DFT results

rev-vdW-DF2 run on the reaction cyclo[CH(SiI)CHCHCHCH]* → (Cp)* + SiI* on Si-terminated TiSi(210) (axes b < c < a) (remark: this method missed its lab check; the saddle has no imaginary mode on a rigid slab; the saddle is mainly another motion than the bond's breaking) finished: barrier height from the adsorbed reactant to the transition state = 0.32 eV
optB88-vdW//r²SCAN+rVV10 run on non-crystalline HfO2 with 6.7 surface OH groups per square nanometer, HfCl4 adsorbed on a full inhibitor layer of iodoethane (bound by EtI → C2H5* + I*; 1.7 per nm²), 1.19 nm² cell (remark: not checked against measurements; includes a rearrangement of the surface; one patch of a glass that a learned potential made) finished: non-dissociative adsorption energy (negative if bound) = -1.65 eV
LAK on r²SCAN geometries run on amorphous In-Ga-Zn oxide (In:Ga:Zn = 1:3:2), O atom (bonded to 2 Ga and 1 Zn; 2.58 Å from the defect) at an O vacancy (charge 0; the missing O was bonded to 2 Ga and 1 Zn; nearest metals Ga at 1.5 Å, Ga at 1.8 Å, Zn at 2.7 Å, Ga at 3.4 Å and Zn at 3.5 Å) (remark: such values missed their lab check; a learned potential made the glass) finished: ¹⁷O C_Q = 4.46 MHz
scalar-relativistic r²SCAN run on pair of neutral Y and I atoms in vacuum, lowest electronic state found, spin-unrestricted finished: ⟨S^2⟩ at 2.4 Å separation = 0.00
r²SCAN+rVV10 run on clean W(110), reaction Ta(NtBu)(NMe2)3 → Ta(NtBu)(NMe2)2* + NMe2* (Ta(NtBu)(NMe2)3 = (tert-butylimido)tris(dimethylamido)tantalum) at a full inhibitor layer of aniline (bound by aniline → C6H6N* + ½ H2; 2.0 per nm²), less one molecule per cell,, 1.48 nm² cell (remark: an unconfirmed saddle) finished: Bader charge of the reacting W atom at the transition state = -0.10 e, Bader charge of the reacting Ta atom at the transition state = 2.21 e, Bader charge of the reacting N atom at the transition state = -1.21 e
r²SCAN+rVV10 run on Sr4Ti3O10 member of the Ruddlesden-Popper homologous series, (001) film at +3% biaxial strain, space group Aea2, the ideal Ruddlesden-Popper cell's axes a ≤ b (remark: this method missed its lab check; the Ruddlesden-Popper cell can't hold tilts that may lower it; the cell is polar, so this may be a frozen ferroelectric's response; r2SCAN+rVV10 missed a lab check of how strain shifts anatase's soft mode) finished: soft TO mode frequency for E ∥ a = 131 cm⁻¹, soft-mode wavenumber along b = 131 cm⁻¹, ω_soft (E ∥ c) = 179 cm⁻¹, relative contribution of the soft mode to the lattice dielectric constant along a = 0.33, soft-mode share of the b-axis lattice permittivity = 0.33, soft-mode fraction of the ionic dielectric tensor component ε_ion,cc = 0.24
transition-state theory on rev-vdW-DF2//r²SCAN+rVV10 run on β-Si3N4(0001) surface with OH and NH densities of 6.0 and 6.0 nm⁻², respectively, reaction O-H* + MoCp2H2 → O-MoH2(C5H5)* + CpH (MoCp2H2 = bis(cyclopentadienyl)dihydridomolybdenum), 1.50 nm² cell, gas at 10 Pa (remark: this method missed its lab check on sticking probabilities; the slab has a lower form) finished: decadic logarithm of the rate coefficient in s⁻¹ for reaction out of the adsorbed state at 250 °C = -1.7
ωB97X-D3(BJ) run on gaseous GeMeCl2⁺, singlet, cation of: dichloro(methyl)germanium finished: Ge–C interatomic distance = 1.905 Å, Ge(center)–Cl(ligand) distance = 2.051 Å, minimum C-Ge-Cl angle = 122 deg, largest C–Ge–Cl bond angle = 123 deg, Cl–Ge–Cl valence angle = 114 deg